Simulation summary

Crystal & Space group & System & Method & Result \\
\hline
monoclinic Nb$_{2}$Ta$_{2}$Ti & C2/m, #12 & (110) face, 13.0 Å slab & r2SCAN meta-GGA & surface energy per unit area 2.5 J/m² \\
YPd9In2 & P4/mmm & Ag substituting for Pd (site 4 of 4), 1 in 18 & PET-OMat-S (machine-learned potential) & substitution energy E$_{sub}$ 0.2 eV \\